First-principles data

atomic H adsorbed on Al/Rh-terminated RhAl(110) precovered with 4.0 Al(CH3) per nm², lateral cell area: 1.01 nm²
functional: rev-vdW-DF2
net Bader charge of the adsorbate: -0.36 e
ΔΦ_ads: -0.01 eV
harmonic ν_max of the adsorbate: 1066 cm-1

reaction CH3OH* → CH3* + OH* on Ru(0001) precovered with 5.9 CH3 per nm², lateral cell area: 1.02 nm²
functional: optB88-vdW//rev-vdW-DF2
remark: not checked against measurements
reaction energy for separately adsorbed reactants and products: -0.74 eV

SiCl4 on C6H6-precovered (1.8 nm⁻²) Si-terminated tetragonal MoSi2(112), lateral cell area: 1.65 nm²
functional: rev-vdW-DF2
remark: this method missed its lab check on clean surfaces; the clean surface's cell may differ in width
change in adsorption energy relative to the clean surface (positive = weaker binding): -0.14 eV

HCl(ads) + O(ads) → OH(ads) + Cl(ads) on Al/Ru-terminated RuAl(110)
functional: optB88-vdW//rev-vdW-DF2
remark: the same calculation in rev-vdW-DF2 missed its lab check; the top lies below the separated reactants or products
Ea relative to separately adsorbed reactants: -0.04 eV

cubic AlIn3As4 [P-43m], Cd at the Al position, alloy with ordered site occupancies, growth conditions best suited to forming the defect, μ_Cd − μ_Cd(elemental) = -0.17 eV, μ_Al − μ_Al(elemental) = -1.1 eV
functional: r2SCAN+rVV10 with HSE06 band edges
remark: not checked against measurements
charge-state -1 formation energy (EF at the VB maximum): 0.86 eV
defect formation energy with EF halfway between the VBM and CBM: 0.34 eV

the first transition state in the aqueous cleavage of the Ge-N bond of GeF3-NHGe(OH)3 (a cluster model of the oxidised surface of a nitride of Ge) by H2O2 (keeping its O-O bond), 3 further explicit waters, etchant at 1 mol/L, associative path; at this point: Ge-O forms
functional: ωB97M-V/SMD//B3LYP-D4
Wiberg bond order between the central Ge and the leaving N: 0.90
IAO partial charge of the central Ge: 1.91 e
IAO partial charge of the leaving nitrogen atom: -1.07 e

alpha-quartz SiO2, O vacancy adjacent to H in an interstitial position, spin magnetic moments of 0 and 1 μB in charge states +3 and +2, respectively
functional: DFT-HSE06
remark: one charge is never the lowest (negative U); the pair isn't bound at some charges; an unsure charge correction
mass-weighted displacement ΔQ between charge states +3 and +2: 4.97 amu^½ Å
largest shift in atomic position between the relaxed +3 and +2 charge states: 0.59 Å

aqueous SiH2(GeH3)-GeH3 + F⁻ reaction (Si–Ge cleavage, SiGe cluster model), microsolvated by 4 extra waters, 1 mol/L etchant, associative route
functional: ωB97M-V/C-PCM//B3LYP-D4
remark: this method missed its lab check; no saddle was found, so a constrained structure stands in for it
Gibbs energy at 25 °C of the second transition state, where the silicon–germanium bond breaks, referenced to infinitely separated reactants: 62.1 kJ mol⁻¹
G_rel of the 3rd TS (Si-O bond-forming step, T = 25 °C, zero at separated reactants): 66.0 kJ mol⁻¹